rVV10 run on Ti₂WMoTe₈ in #25, neutral Te monovacancy (VTe) (next to 1 Mo and 2 Ti), 24-atom cell, from the pure elements finished: defect formation energy = 1.39 eV
DFT-LDA run on Y₆Al₂N in #225, neutral Al monovacancy (VAl), 36-atom cell finished: density of states within about 0.4 eV of the Fermi level = 0.883 states/eV per atom